First-principles data

At the DFT-PBE level, Si substituting for P in NaSnP in Cmc21 (under +1% of biaxial strain in the (10-10) plane (on the ordered crystal's own axes), 1 in 8) shows a substitution energy of 1.56 eV.
According to r2SCAN+D3(BJ), the Nb$_{W}$ defect (site 2 of 4) in ordered WSe$_{0.5}$Te$_{1.5}$ in Pm, monoclinic (25% Nb-doped) (remark: doubtful) has a lattice constant c of 14.07 Å.
At the DFT-PBE level, a freestanding sheet of ordered FeS$_{0.5}$Se$_{0.5}$ in P4mm, tetragonal (layer number N = 1) (remark: doubtful) shows a density of states within about 0.2 eV of the Fermi level of 0.618 states/eV per atom.
According to DFT-PBEsol, the C$_{i}$[0] defect in tetrataenite (NiFe) (in-plane strain: -4.5% biaxial, plane: (001), cell size: 32 atoms, μ_Fe at the Fe-rich limit) has a formation energy of 1.02 eV.
According to DFT-PBE, VMo$_{2}$NbO$_{8}$ in Cmm2, orthorhombic has a formation energy of -2.19 eV/atom.
At the r2SCAN+D3(BJ)-ATM level, the Va$_{Se}$[0] defect (next to 3 Ga) in InGaSSe in P3m1, trigonal (vs. pure elements, 32 atoms/cell) shows a formation energy of 3.35 eV.
According to revPBE, copper diselenide(100) surface in Pnnm, orthorhombic (t$_{film}$ = 5.1 Å) (remark: doubtful: it includes the strain energy of another functional's geometry) has a surface energy of 0.32 J/m2.
According to DFT-PBEsol, the Va$_{O}$[0] defect (site 3 of 3) in silicon(IV) oxide in I$\bar{4}$m2, tetragonal (periodic cell with 30 atoms) has a mean outward shift of the defect site's first shell of neighbours of -0.262 Å and a largest shift of a host atom of 0.264 Å.
According to DFT-PBE, BaSrHfTiO6 in Cm has a volume of 13.6 Å³/atom.
According to DFT-PBEsol, SrCu$_{2}$Ge$_{2}$(100) surface in I4/mmm, tetragonal (t$_{film}$ = 8.4 Å) has a surface energy of 1.13 J/m2.
According to vdW-DF-cx, NiPt in P$\bar{6}$m2, hexagonal (remark: doubtful) has a mean Fermi velocity of 2.412 10⁵ m/s.
At the DFT (r2SCAN) level, Ag$_{2}$In(11$\bar{2}$0) surface in R3m, rhombohedral (t$_{film}$ = 9.1 Å) (remark: doubtful: it includes the strain energy of another functional's geometry) shows a surface energy of 0.63 J/m2.
At the DFT (r2SCAN) level, a freestanding sheet of La$_{2}$O$_{2}$Bi$_{2}$SeS$_{3}$ (remark: doubtful: it includes the strain energy of another functional's geometry) shows a formation energy of -1.93 eV/atom.
According to DFT (LDA), the (11-20) surface of rhombohedral Bi in R-3m (13.7 Å film) has a work function of 4.34 eV. In experiments on Bi (R-3m), the work function is 4.4 eV (average over several experimental determinations).
At the optB88-vdW level, the Mo$_{Nb}$ defect in TaNbO$_{5}$ in Pm, monoclinic (1 out of 4) (remark: doubtful: it includes the strain energy of another functional's geometry) shows a substitution energy of 3.04 eV.
According to EAM (force field), L10 AuAg in P4/mmm has a volume of 16.8 Å³/atom.